Simulation summary

| formula | space group | system | functional | remark | result |
|---|---|---|---|---|---|
| aluminum nitride | - | C substitutional on N next to a Ca substitutional on Al, charge +1, spin 1/2, about Cs symmetry, nucleus: N with 4 Al at 1.87 to 1.90 Å, 5.18 Å from the atom with the most spin | PBEsol on HSE06 geometries | this charge is never the stable one | ¹⁴N Fermi contact hyperfine constant -0.67 MHz; ¹⁴N dipolar HFCC A_dip (A∥ = A_iso + 2A_dip) -0.49 MHz; C_Q(¹⁴N) 0.62 MHz; Voronoi spin population of the atom -0.010 electrons |
| h-boron nitride | P6₃/mmc | B-on-N antisite defect next to a Si substitutional on B, at the measured lattice, charge 0, spin 1/2, about Cs symmetry, nucleus: N with 3 B at 1.43 to 1.46 Å, 2.54 Å from the atom with the most spin, mean of 2 alike | r²SCAN on HSE06 geometries | in a test radical the isotropic part was over 25% off the all-electron value | ¹⁴N Fermi contact hyperfine constant 2.97 MHz; ¹⁴N dipolar HFCC A_dip (A∥ = A_iso + 2A_dip) 1.52 MHz |
| gallium(III) nitride | - | Be substitutional on Ga next to a vacancy on the Ga sublattice, charge -1, spin 3/2, about C1 symmetry, nucleus: N with 3 Ga at 1.92 to 1.93 Å, 3.62 Å from the atom with the most spin, mean of 2 alike | HSE | - | ¹⁴N Fermi contact hyperfine constant 12.0 MHz; ¹⁴N dipolar HFCC A_dip (A∥ = A_iso + 2A_dip) 12.5 MHz; C_Q(¹⁴N) 4.01 MHz; EFG asymmetry parameter η 0.02; Voronoi spin population of the atom 0.821 electrons; s-orbital spin population in the atom's PAW sphere 0.023 electrons |